- abstraction PtF6(g) + CH3(g) → PtF5(g) + CH3F(g): transition-state theory with Eckart tunneling on r2SCAN-D4//ωB97X-D3(BJ) (remark: not checked against measurements; spin-contaminated; part of the path wasn't followed, so the barrier may be higher; overstated, as the saddle lies below the reactants; the pair may be trapped as a complex; strong spin-orbit coupling is left out) log10(k_∞/cm³ molecule⁻¹ s⁻¹) at 100 °C -9.9, log10(k_∞/cm³ molecule⁻¹ s⁻¹) at 200 °C -9.9, log10(k_∞/cm³ molecule⁻¹ s⁻¹) at 300 °C -9.8, log10(k_∞/cm³ molecule⁻¹ s⁻¹) at 400 °C -9.8
- gas-phase reaction CH3CH2OH + Si(OCH3)(OSiH3)3 → CH3OH + Si(OSiH3)3(OCH2CH3), second reactant: a molecular model of a methoxy group; surface modeled: silica: transition-state theory with Eckart tunneling on PBE0-D3(BJ)//ωB97X-D3(BJ) (remark: not checked against measurements) log10(k_∞/cm³ molecule⁻¹ s⁻¹) at 100 °C -27.1, log10(k_∞/cm³ molecule⁻¹ s⁻¹) at 200 °C -25.0, log10(k_∞/cm³ molecule⁻¹ s⁻¹) at 300 °C -23.5, log10(k_∞/cm³ molecule⁻¹ s⁻¹) at 400 °C -22.4
- homogeneous gas reaction in which Mo(CO)5 oxidatively adds SiH4 to afford MoH(SiH3)(CO)5: transition-state theory with Eckart tunneling on CCSD(T)//ωB97X-D3(BJ) (remark: the same calculation in ωB97M-V missed its lab check on rates; a far lower saddle may exist; may be far slower at low pressure; its basis overbinds saddles with such heavy atoms, so the barrier is probably too low) log10(k_∞/cm³ molecule⁻¹ s⁻¹) at 100 °C -16.9, log10(k_∞/cm³ molecule⁻¹ s⁻¹) at 200 °C -16.0, log10(k_∞/cm³ molecule⁻¹ s⁻¹) at 300 °C -15.4, log10(k_∞/cm³ molecule⁻¹ s⁻¹) at 400 °C -14.9
- gas-phase abstraction Ru(C2H5)Cp(CO)2 + CH3 → Ru(CH3CH)Cp(CO)2 + CH4: transition-state theory with Eckart tunneling on PBE0-D3(BJ)//ωB97X-D3(BJ) (remark: not checked against measurements) log10(k_∞/cm³ molecule⁻¹ s⁻¹) at 100 °C -15.7, log10(k_∞/cm³ molecule⁻¹ s⁻¹) at 200 °C -15.2, log10(k_∞/cm³ molecule⁻¹ s⁻¹) at 300 °C -14.9, log10(k_∞/cm³ molecule⁻¹ s⁻¹) at 400 °C -14.6
- the gas-phase ligand exchange Si(OCH3)4 + Al(CH3)3 → Si(CH3)(OCH3)3 + Al(CH3O)(CH3)2: transition-state theory with Eckart tunneling on r2SCAN-D4//ωB97X-D3(BJ) (remark: not checked against measurements) log10(k_∞/cm³ molecule⁻¹ s⁻¹) at 100 °C -19.9, log10(k_∞/cm³ molecule⁻¹ s⁻¹) at 200 °C -19.1, log10(k_∞/cm³ molecule⁻¹ s⁻¹) at 300 °C -18.5, log10(k_∞/cm³ molecule⁻¹ s⁻¹) at 400 °C -18.0
- gas-phase reaction SiCl(CH3)3 + cyclo[NHSiH2NHSiH2] → Si(CH3)3(NHSiH2NHSiH2Cl), second reactant: a molecular model of a silazane ring of two Si; surface modeled: silicon nitride: transition-state theory with Eckart tunneling on ωB97M-V//ωB97X-D3(BJ) (remark: not checked against measurements; a structure keeps a stray imaginary mode) log10(k_∞/cm³ molecule⁻¹ s⁻¹) at 100 °C -28.3, log10(k_∞/cm³ molecule⁻¹ s⁻¹) at 200 °C -25.6, log10(k_∞/cm³ molecule⁻¹ s⁻¹) at 300 °C -23.8, log10(k_∞/cm³ molecule⁻¹ s⁻¹) at 400 °C -22.6
- ligand-exchange pathway from TaBr5 + AlH3 to TaHBr4 + AlH2Br in the gas phase: transition-state theory with Eckart tunneling on CCSD(T)//ωB97X-D3(BJ) (remark: not checked against measurements; in ωB97M-V at 300 °C it's limited by collisions, so only an upper bound; overstated, as the saddle lies below the reactants; its basis overbinds saddles with such heavy atoms, so the barrier is probably too low) log10(k_∞/cm³ molecule⁻¹ s⁻¹) at 100 °C -9.4, log10(k_∞/cm³ molecule⁻¹ s⁻¹) at 200 °C -9.3, log10(k_∞/cm³ molecule⁻¹ s⁻¹) at 300 °C -9.3, log10(k_∞/cm³ molecule⁻¹ s⁻¹) at 400 °C -9.3
- ligand-exchange pathway from Zn(CH3)2 + SiH2Cl2 to Zn(CH3)Cl + SiH2ClCH3 in the gas phase: transition-state theory with Eckart tunneling on ωB97M-V//ωB97X-D3(BJ) (remark: not checked against measurements) log10(k_∞/cm³ molecule⁻¹ s⁻¹) at 100 °C -28.3, log10(k_∞/cm³ molecule⁻¹ s⁻¹) at 200 °C -25.3, log10(k_∞/cm³ molecule⁻¹ s⁻¹) at 300 °C -23.4, log10(k_∞/cm³ molecule⁻¹ s⁻¹) at 400 °C -22.0
- gas-phase reaction MoOF4 + C6H5OH → MoO(OC6H5)F3 + HF, second reactant: a molecular model of a phenolic hydroxyl; surface modeled: an oxidised carbon mask, or a resist: transition-state theory with Eckart tunneling on ωB97M-V//ωB97X-D3(BJ) (remark: not checked against measurements) log10(k_∞/cm³ molecule⁻¹ s⁻¹) at 100 °C -18.0, log10(k_∞/cm³ molecule⁻¹ s⁻¹) at 200 °C -17.4, log10(k_∞/cm³ molecule⁻¹ s⁻¹) at 300 °C -17.0, log10(k_∞/cm³ molecule⁻¹ s⁻¹) at 400 °C -16.7
- ligand-exchange pathway from AlH(CH3)2 + Zn(C2H5)2 to AlH(C2H5)(CH3) + Zn(C2H5)(CH3) in the gas phase: transition-state theory with Eckart tunneling on PBE0-D3(BJ)//ωB97X-D3(BJ) (remark: not checked against measurements; part of the path wasn't followed, so the barrier may be higher; overstated, as the saddle lies below the reactants; another path may be far faster) log10(k_∞/cm³ molecule⁻¹ s⁻¹) at 100 °C -9.8, log10(k_∞/cm³ molecule⁻¹ s⁻¹) at 200 °C -10.7, log10(k_∞/cm³ molecule⁻¹ s⁻¹) at 300 °C -11.5, log10(k_∞/cm³ molecule⁻¹ s⁻¹) at 400 °C -12.0
- the gas-phase reaction CH3CH2OH + cyclo[NHSiH2NHSiH2] → CH3CH2OSiH2NHSiH2NH2, second reactant: a molecular model of a silazane ring of two Si; surface modeled: silicon nitride: transition-state theory with Eckart tunneling on ωB97M-V//ωB97X-D3(BJ) (remark: not checked against measurements; a structure keeps a stray imaginary mode) log10(k_∞/cm³ molecule⁻¹ s⁻¹) at 100 °C -19.9, log10(k_∞/cm³ molecule⁻¹ s⁻¹) at 200 °C -18.9, log10(k_∞/cm³ molecule⁻¹ s⁻¹) at 300 °C -18.3, log10(k_∞/cm³ molecule⁻¹ s⁻¹) at 400 °C -17.8
- the gas-phase abstraction PtCl2(CO)2 + SiH3 → PtCl(CO)2 + SiH3Cl: transition-state theory with Eckart tunneling on PBE0-D3(BJ)//ωB97X-D3(BJ) (remark: not checked against measurements; in ωB97M-V at 300 °C it's limited by collisions, so only an upper bound; overstated, as the saddle lies below the reactants; strong spin-orbit coupling is left out) log10(k_∞/cm³ molecule⁻¹ s⁻¹) at 100 °C -9.4, log10(k_∞/cm³ molecule⁻¹ s⁻¹) at 200 °C -9.3, log10(k_∞/cm³ molecule⁻¹ s⁻¹) at 300 °C -9.4, log10(k_∞/cm³ molecule⁻¹ s⁻¹) at 400 °C -9.7
- gas-phase reaction MoO2Br2 + cyclo[NHSiH2NHSiH2] → MoO2(NHSiH2NHSiH2Br)Br, second reactant: a molecular model of a silazane ring of two Si; surface modeled: silicon nitride: transition-state theory with Eckart tunneling on r2SCAN-D4//ωB97X-D3(BJ) (remark: not checked against measurements; a structure keeps a stray imaginary mode; overstated, as the saddle lies below the reactants) log10(k_∞/cm³ molecule⁻¹ s⁻¹) at 100 °C -16.1, log10(k_∞/cm³ molecule⁻¹ s⁻¹) at 200 °C -16.1, log10(k_∞/cm³ molecule⁻¹ s⁻¹) at 300 °C -16.0, log10(k_∞/cm³ molecule⁻¹ s⁻¹) at 400 °C -15.9
- the gas-phase reaction HfCl4 + Si(NH2)(OSiH3)3 → Hf(NH2)Cl3 + SiCl(OSiH3)3, second reactant: a molecular model of an amino group on oxide; surface modeled: silicon oxynitride: transition-state theory with Eckart tunneling on ωB97M-V//ωB97X-D3(BJ) (remark: not checked against measurements; the pair has a much lower bound form, so the molecule may stay on the site instead; another of the model's groups binds in the highest saddle, which may lie too low; overstated, as the saddle lies below the reactants) log10(k_∞/cm³ molecule⁻¹ s⁻¹) at 100 °C -17.9, log10(k_∞/cm³ molecule⁻¹ s⁻¹) at 200 °C -17.9, log10(k_∞/cm³ molecule⁻¹ s⁻¹) at 300 °C -17.9, log10(k_∞/cm³ molecule⁻¹ s⁻¹) at 400 °C -17.8
- gas-phase oxidative addition Ir(acac)(cod) + H2O → IrH(acac)(cod)(OH), acac: acetylacetonate, cod: 1,5-cyclooctadiene: transition-state theory with Eckart tunneling on r2SCAN-D4//ωB97X-D3(BJ) (remark: the same calculation in ωB97M-V missed its lab check on rates; may be far slower at low pressure) log10(k_∞/cm³ molecule⁻¹ s⁻¹) at 100 °C -29.4, log10(k_∞/cm³ molecule⁻¹ s⁻¹) at 200 °C -26.1, log10(k_∞/cm³ molecule⁻¹ s⁻¹) at 300 °C -23.9, log10(k_∞/cm³ molecule⁻¹ s⁻¹) at 400 °C -22.3
- silyl-transfer reaction WOF4 + SiH4 → WO(SiH3)F3 + HF in the gas phase: transition-state theory with Eckart tunneling on r2SCAN-D4//ωB97X-D3(BJ) (ωB97X-V for some structures) (remark: not checked against measurements) log10(k_∞/cm³ molecule⁻¹ s⁻¹) at 100 °C -37.4, log10(k_∞/cm³ molecule⁻¹ s⁻¹) at 200 °C -32.2, log10(k_∞/cm³ molecule⁻¹ s⁻¹) at 300 °C -28.7, log10(k_∞/cm³ molecule⁻¹ s⁻¹) at 400 °C -26.2
- gas-phase formation of SiHCl2N(CH3)2 and H2 from SiH2Cl2 and HN(CH3)2 by protonolysis: transition-state theory with Eckart tunneling on CCSD(T)//ωB97X-D3(BJ) (remark: the same calculation in ωB97M-V missed its lab check on rates) log10(k_∞/cm³ molecule⁻¹ s⁻¹) at 100 °C -31.1, log10(k_∞/cm³ molecule⁻¹ s⁻¹) at 200 °C -27.8, log10(k_∞/cm³ molecule⁻¹ s⁻¹) at 300 °C -25.5, log10(k_∞/cm³ molecule⁻¹ s⁻¹) at 400 °C -23.9
- gas-phase ligand exchange Ru(C2H5)Cp(CO)2 + AlCl3 → RuCpCl(CO)2 + Al(C2H5)Cl2: transition-state theory with Eckart tunneling on ωB97M-V//ωB97X-D3(BJ) (remark: not checked against measurements) log10(k_∞/cm³ molecule⁻¹ s⁻¹) at 100 °C -19.3, log10(k_∞/cm³ molecule⁻¹ s⁻¹) at 200 °C -18.5, log10(k_∞/cm³ molecule⁻¹ s⁻¹) at 300 °C -18.0, log10(k_∞/cm³ molecule⁻¹ s⁻¹) at 400 °C -17.6
- the gas-phase ligand exchange WO2Cl2 + Si2H6 → WH(O)2Cl + SiH3SiH2Cl: transition-state theory with Eckart tunneling on PW6B95-D3(BJ)//ωB97X-D3(BJ) (remark: not checked against measurements) log10(k_∞/cm³ molecule⁻¹ s⁻¹) at 100 °C -28.0, log10(k_∞/cm³ molecule⁻¹ s⁻¹) at 200 °C -25.2, log10(k_∞/cm³ molecule⁻¹ s⁻¹) at 300 °C -23.3, log10(k_∞/cm³ molecule⁻¹ s⁻¹) at 400 °C -22.0
- gas-phase abstraction WH2Cp2 + NH2 → WHCp2 + NH3: transition-state theory with Eckart tunneling on PW6B95-D3(BJ)//ωB97X-D3(BJ) (remark: not checked against measurements; overstated, as the saddle lies below the reactants; strong spin-orbit coupling is left out) log10(k_∞/cm³ molecule⁻¹ s⁻¹) at 100 °C -11.1, log10(k_∞/cm³ molecule⁻¹ s⁻¹) at 200 °C -11.4, log10(k_∞/cm³ molecule⁻¹ s⁻¹) at 300 °C -11.5, log10(k_∞/cm³ molecule⁻¹ s⁻¹) at 400 °C -11.5
- the gas-phase reaction MoO2Br2 + Si(NH2)(OSiH3)3 → MoO(NHSi(OSiH3)3)(OH)Br2, second reactant: a molecular model of an amino group on oxide; surface modeled: silicon oxynitride: transition-state theory with Eckart tunneling on PBE0-D3(BJ)//ωB97X-D3(BJ) (remark: not checked against measurements; another of the model's groups binds in the highest saddle, which may lie too low) log10(k_∞/cm³ molecule⁻¹ s⁻¹) at 100 °C -28.0, log10(k_∞/cm³ molecule⁻¹ s⁻¹) at 200 °C -26.0, log10(k_∞/cm³ molecule⁻¹ s⁻¹) at 300 °C -24.6, log10(k_∞/cm³ molecule⁻¹ s⁻¹) at 400 °C -23.5
- ligand-exchange pathway from SiHCl3 + AlH3 to SiH2Cl2 + AlH2Cl in the gas phase: transition-state theory with Eckart tunneling on PW6B95-D3(BJ)//ωB97X-D3(BJ) (remark: not checked against measurements; overstated, as the saddle lies below the reactants) log10(k_∞/cm³ molecule⁻¹ s⁻¹) at 100 °C -13.3, log10(k_∞/cm³ molecule⁻¹ s⁻¹) at 200 °C -13.4, log10(k_∞/cm³ molecule⁻¹ s⁻¹) at 300 °C -13.4, log10(k_∞/cm³ molecule⁻¹ s⁻¹) at 400 °C -13.3
- gas-phase formation of Al(HCOO)F2 and HF from AlF3 and HCOOH by protonolysis: transition-state theory with Eckart tunneling on ωB97M-V//ωB97X-D3(BJ) (remark: this method missed its lab check on rates; overstated, as the saddle lies below the reactants; the pair may be trapped as a complex) log10(k_∞/cm³ molecule⁻¹ s⁻¹) at 100 °C -9.4, log10(k_∞/cm³ molecule⁻¹ s⁻¹) at 200 °C -9.5, log10(k_∞/cm³ molecule⁻¹ s⁻¹) at 300 °C -9.9, log10(k_∞/cm³ molecule⁻¹ s⁻¹) at 400 °C -10.4
- homogeneous gas reaction in which Pt(CH3)2(CO) oxidatively adds H2 to afford PtH2(CH3)2(CO): transition-state theory with Eckart tunneling on r2SCAN-D4//ωB97X-D3(BJ) (remark: the same calculation in ωB97M-V missed its lab check on rates; needs a change of spin, so may be far slower; may be far slower at low pressure; a path in another spin may be far faster; strong spin-orbit coupling is left out) log10 k_HPL (triplet pathway, T = 100 °C, k in cm³/molecule/s) -34.9, log10 k_HPL (triplet pathway, T = 200 °C, k in cm³/molecule/s) -29.9, log10 k_HPL (triplet pathway, T = 300 °C, k in cm³/molecule/s) -26.6, log10 k_HPL (triplet pathway, T = 400 °C, k in cm³/molecule/s) -24.2